{"formula": "Cu2NaTeCl8", "sg": "P-1", "xc": "r²SCAN+U+rVV10", "width of the fully spin-polarized energy window below the VBM [eV]": 0.36, "width of the fully spin-polarized energy window above the CBM [eV]": 2.00}